Computed values

GGA-PBEsol gives FePd₆Au (space group P4/mmm) ((110) biaxial strain, ε = +1.5%) a magnetic moment of 0.58 μB/atom.